DFT results

HSE06 run on copper(III) fluoride [R-3c] finished: computed energy band gap = 3.66 eV
r2SCAN run on ZnCoSe2 [P3m1] finished: formation enthalpy = -0.56 eV/atom
r2SCAN run on cementite-type Pd3P finished: D_calc = 9.92 g/cm3, energy relative to competing phases = -54 meV atom⁻¹, E_coh = 4.43 eV/atom, Fermi-level density of states = 0.32 per eV per atom [experiment: density 10.275 g/cm³ (x-ray)]
r2SCAN run on LiZrIrSn [F-43m] finished: total magnetic moment per atom = 0.00 μ_B/atom